First-principles data

an unsupported (100) nanosheet comprising 6 cationic layers of orthorhombic Pca21-Hf0.5Zr0.5O2 (polar c axis, layer-by-layer Hf/Zr ordering, 2 adsorbed NH3 per face per 26 Å² surface unit cell) was studied in r²SCAN+rVV10 (remark: not checked against measurements), where its tensile (+) or compressive (−) surface stress along the cell's 5.04 Å axis equals -0.15 N/m, its tension-positive surface stress at right angles to the cell's 5.04 Å side equals -1.47 N/m and its magnitude of the surface shear stress along the 5.04 Å cell edge equals 2.61 N/m.